Simulation summary

Compound	Space group	Method	Calculated band gap E_g [eV]
Ca2LaNbO6	R3	RS-DDH	6.02
V6NbMo	Amm2	HSE06 hybrid DFT	0.00